a collision-limit estimate on ωB97M(2)//PBE0-D3(BJ) gives the gas-phase reaction AlMe2(vinyl) → AlMe2 + vinyl (remark: not checked against measurements) a log10 of the upper limit to the high-pressure-limit rate constant (s⁻¹) at 200 °C of -24.5, a log10 of the upper limit to the high-pressure-limit rate constant (s⁻¹) at 300 °C of -17.0 and a log10 of the upper limit to the high-pressure-limit rate constant (s⁻¹) at 400 °C of -11.7.
a collision-limit estimate on ωB97M-V//PBE0-D3(BJ) predicts that the gas-phase reaction Si(NMe2)3(OEt) → Si(NMe2)3 + OEt (remark: not checked against measurements) has a log10 of the upper limit to the high-pressure-limit rate constant (s⁻¹) at 200 °C of -35.2, a log10 of the upper limit to the high-pressure-limit rate constant (s⁻¹) at 300 °C of -25.4 and a log10 of the upper limit to the high-pressure-limit rate constant (s⁻¹) at 400 °C of -18.5.
a collision-limit estimate on ωB97M-V//PBE0-D3(BJ) predicts that the gas-phase reaction AgCl(PH3) → AgCl + PH3 (remark: not checked against measurements) has a log10 of the upper limit to the high-pressure-limit rate constant (s⁻¹) at 200 °C of 3.9, a log10 of the upper limit to the high-pressure-limit rate constant (s⁻¹) at 300 °C of 6.2 and a log10 of the upper limit to the high-pressure-limit rate constant (s⁻¹) at 400 °C of 7.9.
a collision-limit estimate on r2SCAN-D4//PBE0-D3(BJ) predicts that the gas-phase reaction LaCl2Br → LaCl2 + Br (remark: not checked against measurements) has a log10 of the upper limit to the high-pressure-limit rate constant (s⁻¹) at 200 °C of -34.0, a log10 of the upper limit to the high-pressure-limit rate constant (s⁻¹) at 300 °C of -25.2 and a log10 of the upper limit to the high-pressure-limit rate constant (s⁻¹) at 400 °C of -19.0.
a collision-limit estimate on CCSD(T)//PBE0-D3(BJ) predicts that the gas-phase reaction IF5 → IF4 + F (remark: not checked against measurements) has a log10 of the upper limit to the high-pressure-limit rate constant (s⁻¹) at 200 °C of -23.9, a log10 of the upper limit to the high-pressure-limit rate constant (s⁻¹) at 300 °C of -16.6 and a log10 of the upper limit to the high-pressure-limit rate constant (s⁻¹) at 400 °C of -11.5.
a collision-limit estimate on CCSD(T)//PBE0-D3(BJ) gives the gas-phase reaction TaCl4(Me-amd) → TaCl3(Me-amd) + Cl (Me-amd: N,N'-dimethylacetamidinato) (remark: not checked against measurements) a log10 of the upper limit to the high-pressure-limit rate constant (s⁻¹) at 200 °C of -24.0, a log10 of the upper limit to the high-pressure-limit rate constant (s⁻¹) at 300 °C of -16.8 and a log10 of the upper limit to the high-pressure-limit rate constant (s⁻¹) at 400 °C of -11.8.
a collision-limit estimate on ωB97M(2)//PBE0-D3(BJ) predicts that the gas-phase reaction HfCl3(NMe2) → HfCl3 + NMe2 (remark: not checked against measurements) has a log10 of the upper limit to the high-pressure-limit rate constant (s⁻¹) at 200 °C of -26.2, a log10 of the upper limit to the high-pressure-limit rate constant (s⁻¹) at 300 °C of -18.3 and a log10 of the upper limit to the high-pressure-limit rate constant (s⁻¹) at 400 °C of -12.8.
a collision-limit estimate on ωB97M-V//PBE0-D3(BJ) gives the gas-phase reaction BHF2 → BF2 + H (remark: not checked against measurements) a log10 of the upper limit to the high-pressure-limit rate constant (s⁻¹) at 200 °C of -33.8, a log10 of the upper limit to the high-pressure-limit rate constant (s⁻¹) at 300 °C of -25.0 and a log10 of the upper limit to the high-pressure-limit rate constant (s⁻¹) at 400 °C of -18.8.
a collision-limit estimate on ωB97M-V//PBE0-D3(BJ) predicts that the gas-phase reaction GaF3(NHMe2) → GaF3 + HNMe2 (remark: not checked against measurements) has a log10 of the upper limit to the high-pressure-limit rate constant (s⁻¹) at 200 °C of -1.3, a log10 of the upper limit to the high-pressure-limit rate constant (s⁻¹) at 300 °C of 2.1 and a log10 of the upper limit to the high-pressure-limit rate constant (s⁻¹) at 400 °C of 4.4.
a collision-limit estimate on ωB97M-V//PBE0-D3(BJ) predicts that the gas-phase reaction NbCl4(NiPr2) → NbCl4 + NiPr2 (remark: not checked against measurements; unsure, as CCSD(T) disagrees) has a log10 of the upper limit to the high-pressure-limit rate constant (s⁻¹) at 200 °C of -5.4, a log10 of the upper limit to the high-pressure-limit rate constant (s⁻¹) at 300 °C of -0.9 and a log10 of the upper limit to the high-pressure-limit rate constant (s⁻¹) at 400 °C of 2.2.
a collision-limit estimate on CCSD(T)//PBE0-D3(BJ) predicts that the gas-phase reaction ZnH(nPr) → ZnH + nPr (remark: not checked against measurements) has a log10 of the upper limit to the high-pressure-limit rate constant (s⁻¹) at 200 °C of -15.4, a log10 of the upper limit to the high-pressure-limit rate constant (s⁻¹) at 300 °C of -9.5 and a log10 of the upper limit to the high-pressure-limit rate constant (s⁻¹) at 400 °C of -5.4.
a collision-limit estimate on PBE0-D3(BJ) predicts that the gas-phase reaction CoCl(CO)4 → CoCl(CO)3 + CO (remark: not checked against measurements; a ground state's spin is unsure; at the collision or kT/h limit) has a log10 of the upper limit to the high-pressure-limit rate constant (s⁻¹) at 200 °C of 13.0, a log10 of the upper limit to the high-pressure-limit rate constant (s⁻¹) at 300 °C of 13.1 and a log10 of the upper limit to the high-pressure-limit rate constant (s⁻¹) at 400 °C of 13.1.
a collision-limit estimate on ωB97M(2)//PBE0-D3(BJ) predicts that the gas-phase reaction Zn(SMe)2 → Zn(SMe) + SMe (remark: not checked against measurements) has a log10 of the upper limit to the high-pressure-limit rate constant (s⁻¹) at 200 °C of -17.0, a log10 of the upper limit to the high-pressure-limit rate constant (s⁻¹) at 300 °C of -10.7 and a log10 of the upper limit to the high-pressure-limit rate constant (s⁻¹) at 400 °C of -6.3.
a collision-limit estimate on PBE0-D3(BJ) predicts that the gas-phase reaction TaCl2(OiPr)3 → TaCl(OiPr)3 + Cl (remark: not checked against measurements) has a log10 of the upper limit to the high-pressure-limit rate constant (s⁻¹) at 200 °C of -30.6, a log10 of the upper limit to the high-pressure-limit rate constant (s⁻¹) at 300 °C of -22.2 and a log10 of the upper limit to the high-pressure-limit rate constant (s⁻¹) at 400 °C of -16.3.
a collision-limit estimate on r2SCAN-D4//PBE0-D3(BJ) gives the gas-phase reaction InCl3(NCMe) → InCl3 + MeCN (NCMe: acetonitrile) (remark: not checked against measurements) a log10 of the upper limit to the high-pressure-limit rate constant (s⁻¹) at 200 °C of 7.0, a log10 of the upper limit to the high-pressure-limit rate constant (s⁻¹) at 300 °C of 8.7 and a log10 of the upper limit to the high-pressure-limit rate constant (s⁻¹) at 400 °C of 10.0.
a collision-limit estimate on PBE0-D3(BJ) predicts that the gas-phase reaction Hf(OiPr)4 → Hf(OiPr)3 + OiPr (remark: not checked against measurements) has a log10 of the upper limit to the high-pressure-limit rate constant (s⁻¹) at 200 °C of -32.2, a log10 of the upper limit to the high-pressure-limit rate constant (s⁻¹) at 300 °C of -22.9 and a log10 of the upper limit to the high-pressure-limit rate constant (s⁻¹) at 400 °C of -16.4.
a collision-limit estimate on ωB97M(2)//PBE0-D3(BJ) predicts that the gas-phase reaction ZrMe(OMe)3 → Zr(OMe)3 + Me (remark: not checked against measurements) has a log10 of the upper limit to the high-pressure-limit rate constant (s⁻¹) at 200 °C of -14.1, a log10 of the upper limit to the high-pressure-limit rate constant (s⁻¹) at 300 °C of -8.4 and a log10 of the upper limit to the high-pressure-limit rate constant (s⁻¹) at 400 °C of -4.3.
a collision-limit estimate on ωB97M(2)//PBE0-D3(BJ) gives the gas-phase reaction CdCl2 → CdCl + Cl (remark: not checked against measurements) a log10 of the upper limit to the high-pressure-limit rate constant (s⁻¹) at 200 °C of -24.7, a log10 of the upper limit to the high-pressure-limit rate constant (s⁻¹) at 300 °C of -17.4 and a log10 of the upper limit to the high-pressure-limit rate constant (s⁻¹) at 400 °C of -12.3.
a collision-limit estimate on PBE0-D3(BJ) gives the gas-phase reaction Zn(tfac)2 → Zn(tfac) + tfac (tfac: trifluoroacetylacetonato) (remark: not checked against measurements) a log10 of the upper limit to the high-pressure-limit rate constant (s⁻¹) at 200 °C of -24.5, a log10 of the upper limit to the high-pressure-limit rate constant (s⁻¹) at 300 °C of -16.5 and a log10 of the upper limit to the high-pressure-limit rate constant (s⁻¹) at 400 °C of -10.9.
a collision-limit estimate on ωB97M-V//PBE0-D3(BJ) predicts that the gas-phase reaction Zn(SiH3)2 → Zn(SiH3) + SiH3 (remark: not checked against measurements) has a log10 of the upper limit to the high-pressure-limit rate constant (s⁻¹) at 200 °C of -12.5, a log10 of the upper limit to the high-pressure-limit rate constant (s⁻¹) at 300 °C of -7.1 and a log10 of the upper limit to the high-pressure-limit rate constant (s⁻¹) at 400 °C of -3.3.
a collision-limit estimate on ωB97M(2)//PBE0-D3(BJ) gives the gas-phase reaction ZnMe(OiPr) → ZnMe + OiPr (remark: not checked against measurements) a log10 of the upper limit to the high-pressure-limit rate constant (s⁻¹) at 200 °C of -23.8, a log10 of the upper limit to the high-pressure-limit rate constant (s⁻¹) at 300 °C of -16.4 and a log10 of the upper limit to the high-pressure-limit rate constant (s⁻¹) at 400 °C of -11.2.
a collision-limit estimate on r2SCAN-D4//PBE0-D3(BJ) predicts that the gas-phase reaction [Ca(OEt)2]2 → 2 Ca(OEt)2 (remark: not checked against measurements) has a log10 of the upper limit to the high-pressure-limit rate constant (s⁻¹) at 200 °C of -5.3, a log10 of the upper limit to the high-pressure-limit rate constant (s⁻¹) at 300 °C of -0.6 and a log10 of the upper limit to the high-pressure-limit rate constant (s⁻¹) at 400 °C of 2.6.
a collision-limit estimate on PBE0-D3(BJ) predicts that the gas-phase reaction HfCl3I → HfCl2I + Cl (remark: not checked against measurements) has a log10 of the upper limit to the high-pressure-limit rate constant (s⁻¹) at 200 °C of -37.9, a log10 of the upper limit to the high-pressure-limit rate constant (s⁻¹) at 300 °C of -28.3 and a log10 of the upper limit to the high-pressure-limit rate constant (s⁻¹) at 400 °C of -21.5.
a collision-limit estimate on ωB97M(2)//PBE0-D3(BJ) predicts that the gas-phase reaction PtCpMe3 → PtMe3 + Cp (remark: not checked against measurements; far from the other functionals) has a log10 of the upper limit to the high-pressure-limit rate constant (s⁻¹) at 200 °C of -17.0, a log10 of the upper limit to the high-pressure-limit rate constant (s⁻¹) at 300 °C of -10.4 and a log10 of the upper limit to the high-pressure-limit rate constant (s⁻¹) at 400 °C of -5.8.
a collision-limit estimate on PBE0-D3(BJ) predicts that the gas-phase reaction InH2(nPr) → InH2 + nPr (remark: not checked against measurements) has a log10 of the upper limit to the high-pressure-limit rate constant (s⁻¹) at 200 °C of -8.0, a log10 of the upper limit to the high-pressure-limit rate constant (s⁻¹) at 300 °C of -3.4 and a log10 of the upper limit to the high-pressure-limit rate constant (s⁻¹) at 400 °C of -0.2.
a collision-limit estimate on PBE0-D3(BJ) predicts that the gas-phase reaction PbEt4 → PbEt3 + Et (remark: not checked against measurements) has a log10 of the upper limit to the high-pressure-limit rate constant (s⁻¹) at 200 °C of -3.2, a log10 of the upper limit to the high-pressure-limit rate constant (s⁻¹) at 300 °C of 0.8 and a log10 of the upper limit to the high-pressure-limit rate constant (s⁻¹) at 400 °C of 3.6.
a collision-limit estimate on ωB97M-V//PBE0-D3(BJ) gives the gas-phase reaction InH2(OMe) → InH(OMe) + H (remark: not checked against measurements) a log10 of the upper limit to the high-pressure-limit rate constant (s⁻¹) at 200 °C of -15.4, a log10 of the upper limit to the high-pressure-limit rate constant (s⁻¹) at 300 °C of -9.7 and a log10 of the upper limit to the high-pressure-limit rate constant (s⁻¹) at 400 °C of -5.7.
a collision-limit estimate on CCSD(T)//PBE0-D3(BJ) predicts that the gas-phase reaction NbCl4(NMe2) → NbCl4 + NMe2 (remark: not checked against measurements) has a log10 of the upper limit to the high-pressure-limit rate constant (s⁻¹) at 200 °C of -8.6, a log10 of the upper limit to the high-pressure-limit rate constant (s⁻¹) at 300 °C of -3.7 and a log10 of the upper limit to the high-pressure-limit rate constant (s⁻¹) at 400 °C of -0.4.
a collision-limit estimate on ωB97M(2)//PBE0-D3(BJ) gives the gas-phase reaction SnF2Cl2 → SnFCl2 + F (remark: not checked against measurements) a log10 of the upper limit to the high-pressure-limit rate constant (s⁻¹) at 200 °C of -32.5, a log10 of the upper limit to the high-pressure-limit rate constant (s⁻¹) at 300 °C of -23.8 and a log10 of the upper limit to the high-pressure-limit rate constant (s⁻¹) at 400 °C of -17.7.
a collision-limit estimate on ωB97M(2)//PBE0-D3(BJ) gives the gas-phase reaction SnH3(OSiMe3) → SnH3 + OSiMe3 (remark: not checked against measurements) a log10 of the upper limit to the high-pressure-limit rate constant (s⁻¹) at 200 °C of -26.4, a log10 of the upper limit to the high-pressure-limit rate constant (s⁻¹) at 300 °C of -18.6 and a log10 of the upper limit to the high-pressure-limit rate constant (s⁻¹) at 400 °C of -13.2.
a collision-limit estimate on CCSD(T)//PBE0-D3(BJ) gives the gas-phase reaction BiH2I → BiH2 + I (remark: not checked against measurements) a log10 of the upper limit to the high-pressure-limit rate constant (s⁻¹) at 200 °C of -5.4, a log10 of the upper limit to the high-pressure-limit rate constant (s⁻¹) at 300 °C of -1.8 and a log10 of the upper limit to the high-pressure-limit rate constant (s⁻¹) at 400 °C of 0.8.
a collision-limit estimate on PBE0-D3(BJ) gives the gas-phase reaction [Cu(Me-amd)]2 → 2 Cu(Me-amd) (Me-amd: N,N'-dimethylacetamidinato) (remark: not checked against measurements) a log10 of the upper limit to the high-pressure-limit rate constant (s⁻¹) at 200 °C of -24.0, a log10 of the upper limit to the high-pressure-limit rate constant (s⁻¹) at 300 °C of -16.1 and a log10 of the upper limit to the high-pressure-limit rate constant (s⁻¹) at 400 °C of -10.5.